Task: estimate the GGA-PBEsol result for L11 NiCu (at 6 GPa).
Answer: electronic density of states at the Fermi level N(E$_{F}$) 0.755 states/eV per atom and average Fermi velocity 3.993 10⁵ m/s

Task: estimate the GGA-PBE result for SrHfBi$_{2}$Sb$_{4}$ (space group P4/mmm) (at 3 GPa) (remark: doubtful: the k-mesh, or the interpolation on it, may be too coarse).
Answer: electronic density of states at the Fermi level N(E$_{F}$) 0.736 states/eV per atom

Task: estimate the r2SCAN meta-GGA result for VTaNbC$_{3}$ (space group P3m1).
Answer: electronic density of states at the Fermi level N(E$_{F}$) 0.388 states/eV per atom

Q: What does GGA-PBE give for SrGa2 (space group P6/mmm)?
A: The electronic density of states at the Fermi level N(E$_{F}$) is 0.419 states/eV per atom and the average Fermi velocity is 5.863 10⁵ m/s.

Q: What does GGA-PBEsol give for TiNbGeSi$_{3}$ (space group C2) (uniaxially strained by +0.5% along [100])?
A: The electronic density of states at the Fermi level N(E$_{F}$) is 0.252 states/eV per atom, the strain energy E$_{s}$ is 0.352 meV/atom and the uniaxial stress (+ tensile, − compressive) is 1.627 GPa.

Task: estimate the r2SCAN+rVV10 result for Ti$_{4}$Al$_{2}$CN (space group P-3m1) (at 10 GPa).
Answer: electronic density of states at the Fermi level N(E$_{F}$) 0.443 states/eV per atom

Task: estimate the rSCAN result for BaReO$_{3}$ (space group P6$_{3}$/mmc).
Answer: electronic density of states at the Fermi level N(E$_{F}$) 0.146 states/eV per atom

Q: What does DFT-LDA give for FeMoPBi (space group P3m1) ([0001], [1-100] shear strain component = +2.25%)?
A: The electronic density of states at the Fermi level N(E$_{F}$) is 0.648 states/eV per atom, the average Fermi velocity is 2.366 10⁵ m/s and the max. atomic spin moment m$_{s}$ is 0.000 Bohr magnetons.